Simulation summary

Crystal & Symmetry & Case & Functional & Remark & Average outward breathing displacement of the defect's nearest neighbours [angstrom] & Largest atomic shift in the host crystal [angstrom] \\
\hline
tetragonal SrIrSi & P4/nmm, #129 & neutral Si_Ir, 24-atom cell & DFT (r2SCAN) & - & 0.084 & 0.103 \\
Ir3Co & Pmmm & neutral Ir vacancy (next to 2 Co and 10 Ir), 32-atom cell & DFT (r2SCAN) & - & -0.031 & 0.059 \\
hexagonal Zr3C2Si & P63/mmc, #194 & neutral V_C, 36-atom cell & DFT (r2SCAN) & - & 0.110 & 0.372 \\
MgIr4NiGa2 & P4/mmm & neutral Ir-on-Ni antisite, 32-atom cell & DFT (r2SCAN) & - & 0.034 & 0.034 \\
monoclinic TiNbN2 & P2/m, #10 & neutral V_Nb (site 1 of 2), 24-atom cell & DFT (r2SCAN) & - & -0.002 & 0.203 \\
orthorhombic TaMo4N5 & Amm2, #38 & neutral V_Mo (site 4 of 4), 50-atom cell & DFT (r2SCAN) & - & 0.074 & 0.091 \\
Na2CoSe2 & Ibam & neutral Co-on-Na antisite, 30-atom cell & DFT-PBEsol & not the ground state & -0.083 & 0.516 \\
Sc4AuSeS2 & P2/m & neutral Au vacancy, 32-atom cell & DFT (r2SCAN) & - & -0.031 & 0.043 \\
trigonal Ir2HgO6 & P-31m, #162 & neutral V_O, 27-atom cell & DFT (r2SCAN) & - & -0.122 & 1.111 \\
RbTlS & C2/m & neutral Tl vacancy, 36-atom cell & DFT (r2SCAN) & - & 0.111 & 0.636 \\
InAl4N5 & Imm2 & neutral Al vacancy (site 1 of 2), 50-atom cell & DFT (r2SCAN) & - & 0.249 & 0.259 \\
Cs3Li2Br5 & Imm2 & neutral Cs vacancy (site 2 of 2), 30-atom cell & DFT (r2SCAN) & - & 0.127 & 0.273 \\
cubic RuRh3 & Pm-3m, #221 & neutral V_Ru, 32-atom cell & DFT (r2SCAN) & - & -0.001 & 0.002 \\
tetragonal NbVO5 & P4/nmm, #129 & neutral Vac_O (next to 1 Nb), 28-atom cell & DFT (r2SCAN) & - & 0.397 & 0.397 \\
hexagonal Sc3FeGa3Sn2 & P-62m, #189 & neutral Fe_Sn, 27-atom cell & DFT (r2SCAN) & - & -0.245 & 0.381 \\
In2Ga2SSe3 & P3m1 & neutral Ga vacancy (site 2 of 4), 48-atom cell & r2SCAN+D3(BJ) & - & -0.568 & 1.106 \\
monoclinic Ag4CuAl3 & P2/m, #10 & neutral V_Al (next to 8 Ag and 4 Al), 32-atom cell & DFT (r2SCAN) & - & -0.032 & 0.081 \\
rhombohedral Sc2N & R-3m, #166 & neutral V_N (site 2 of 2), 24-atom cell & DFT (r2SCAN) & - & 0.076 & 0.076 \\
tetragonal CrPd6Sn & P4/mmm, #123 & neutral Pd_Cr, 32-atom cell & DFT (r2SCAN) & - & 0.023 & 0.034 \\
triclinic In7P6As & P1, #1 & neutral As_P (site 1 of 6), 28-atom cell & DFT-PBEsol & - & 0.061 & 0.067 \\
orthorhombic HfWTi2O8 & C222, #21 & neutral V_Ti, 36-atom cell & DFT (r2SCAN) & - & 0.199 & 0.358 \\
tetragonal LaAl2Si2 & I4/mmm, #139 & neutral V_Al, 45-atom cell & DFT (r2SCAN) & - & -0.036 & 0.073 \\
tetragonal TaTiMo2Al12 & I4/mmm, #139 & neutral V_Mo, 32-atom cell & DFT (r2SCAN) & - & -0.030 & 0.102 \\
trigonal TiNiGe & P31m, #157 & neutral V_Ge (next to 3 Ni and 6 Ti), 27-atom cell & DFT (r2SCAN) & - & -0.135 & 0.238 \\
trigonal Zn3Se2Te & P3m1, #156 & neutral Te_Se (site 1 of 2), 24-atom cell & DFT (r2SCAN) & - & 0.117 & 0.132 \\
cubic V2CrMn & Fm-3m, #225 & neutral vanadium on the chromium site, 32-atom cell & DFT (r2SCAN) & - & 0.024 & 0.024 \\
tetragonal NbOBr3 & P-421m, #113 & neutral V_Br (1-fold site), 40-atom cell & r2SCAN+D3(BJ) & - & 0.516 & 0.554 \\
tetragonal Fe8Co & I4/mmm, #139 & neutral V_Fe (next to 8 Fe), 27-atom cell & DFT (r2SCAN) & - & -0.100 & 0.100 \\
cubic Sc6ZrS8 & Fm-3m, #225 & neutral Zr_Sc, 30-atom cell & DFT (r2SCAN) & - & 0.022 & 0.027 \\
TaNbWMo & Cmm2 & neutral Nb vacancy, 36-atom cell & DFT (r2SCAN) & - & -0.077 & 0.103 \\
monoclinic Ta2W3MoN6 & Cm, #8 & neutral V_N (next to 1 Ta and 5 W), 36-atom cell & DFT (r2SCAN) & - & -0.024 & 0.062 \\
monoclinic Ta2W3Mo2 & C2/m, #12 & neutral Mo_W (8-fold site), 28-atom cell & DFT (r2SCAN) & - & -0.004 & 0.008 \\